Simulation summary

According to PBEsol+DMFT, Zr2Mo (space group Fmmm, No. 69) has a largest lasting moment of a d shell in the paramagnet of 0.203 μB, a largest instantaneous moment of a d shell of 1.753 μB and a mass enhancement of the quasiparticles of 1.061.

At the PBEsol+DMFT level, CrRh4 (space group I4/m, No. 87) (ε_[100] = -0.5%, uniaxial) shows a largest lasting moment of a d shell in the paramagnet of 1.840 μB, a largest instantaneous moment of a d shell of 2.755 μB and a mass enhancement of the quasiparticles of 2.124.